Simulation summary

When NbCl2 adsorbed on the Si-terminated NbSi2(10-12) surface is calculated with rev-vdW-DF2 (remark: the surface itself rearranges), the shortest bond from adsorbate Nb to surface Si is 2.51 Å, the shortest bond from adsorbate Nb to surface Nb is 2.81 Å, the shortest bond from adsorbate Cl to surface Nb is 2.60 Å and the longest Nb-Cl bond length within the adsorbate is 2.56 Å.